DFT results

α-cristobalite SiO2(101) slab with single (Q3) silanols at a coverage of 4.9 nm⁻², C atom (in a molecule with no bond to the surface; bonded to 3 H and C; one of 2 alike) of intact adsorbed Hf(MeCp)2Me(OMe), surface coverage 0.61 nm⁻² by HSE06 ΔSCF on r2SCAN+rVV10 geometries (remark: not checked against measurements) => core-level C 1s binding-energy shift (relative to C bonded to 3 H and C in gaseous Hf(MeCp)2Me(OMe)) -0.23 eV
an N vacancy near the interface of Al2O3 on GaN(0001), 1.5 Å into the GaN from interface 1, the Ga face, (0001), of GaN against Al2O3, at a site bonded to 4 Ga by r2SCAN (remark: one site in one model; one charge is only metastable; not converged with the cell's size; the same calculation in HSE06 missed its lab check) => E_t − E_v (-1/-2), GaN 3.42 eV, E_t − E_v (-1/-3), GaN 3.46 eV, E_t − E_v (-2/-3), GaN 3.51 eV